First-principles data

crystal; space group; case; method; remark; result
Ti3Pt4Si4; No. 12; neutral platinum-on-titanium antisite (13-fold site), 33-site supercell, all Δμ = 0 relative to the elemental phases; r²SCAN; -; defect formation enthalpy ΔHf 1.66 eV
Bi5SbS3Te6; -; neutral vacant sulfur site (site 2 of 3) in a sheet, cell size N_atoms = 30; r²SCAN; -; "thickness d from the bottommost to the topmost atom 7.722 angstrom; mean outward displacement of first-shell atoms from the defect site -0.094 angstrom; largest atomic shift in the host crystal 0.561 angstrom"
Hf3S2Se3Te; Cm; -; vdW-DF3-opt1; doubtful: it includes the strain energy of another functional's geometry; E_form -1.38 eV atom⁻¹
CaCd3O4; No. 123; neutral vacant calcium site, 32-site supercell, all Δμ = 0 relative to the elemental phases; SevenNet-l3i5 (machine-learned potential); -; defect formation enthalpy ΔHf 7.19 eV
ordered Sn0.5Ge0.25Si0.25; No. 11; (010) face, 8.6 Å thick hydrogen-passivated film; LAK; -; calculated minimum direct band gap 1.625 eV
Na3LiWO5; P-1; -; HSE06; -; calculated minimum direct band gap 5.141 eV
Ba2Pt4Ga3Sb; C222; Zn substituting for Pt (site 1 of 3), 1 in 12; r2SCAN+SOC; doubtful: it includes the strain energy of another functional's geometry; ΔE_sub 1.09 eV
Hf4AuGaN2; No. 187; aluminum-for-gallium substitution, sublattice concentration 1/4; v2-sregTM; -; near-Fermi-level density of states (DOS, window half-width ≈ 0.4 eV) 0.374 states/eV per atom
silver aluminum diselenide; No. 115; -; HSE06; -; bulk elastic modulus 57 GPa
Pb2PdCl6; No. 14; -; HSE06; -; volume 27.7 Å3/atom
Sc4Ag2LiMg; No. 38; -; PET-OMat-S (machine-learned potential); -; volume 20.9 Å3/atom
Pt6CuIn; No. 123; neutral vacant platinum site (next to 4 Cu and 8 Pt), 32-site supercell, all Δμ = 0 relative to the elemental phases; OFR2; doubtful: it includes the strain energy of another functional's geometry; defect formation enthalpy ΔHf 1.69 eV
alpha-cristobalite germanium oxide; No. 92; iridium-for-germanium substitution, sublattice concentration 1/8; PBEsol; doubtful; ΔE_sub 5.92 eV
Ba5Bi2P; No. 2; lead-for-bismuth substitution, sublattice concentration 1/8; r²SCAN; -; "a-axis lattice constant 8.213 angstrom; cell length b 9.169 angstrom; lattice parameter c 10.40 angstrom; doped-site bond distance d_avg, averaged over the 8 nearest neighbours 3.710 angstrom; atomic volume change ΔΩ/Ω0 0.157 %"
O1-nickel(IV) oxide; No. 164; bromine-for-oxygen substitution, Br doping level: 16.7%; HSE06+D3(BJ); doubtful; calculated largest eigenvalue gap in the neighborhood of the Fermi level 0.712 eV
ordered Sc0.5In0.5N; No. 160; -; r2SCAN+D3(BJ); -; "calculated largest eigenvalue gap in the neighborhood of the Fermi level 1.179 eV; calculated HOMO-LUMO gap 1.179 eV"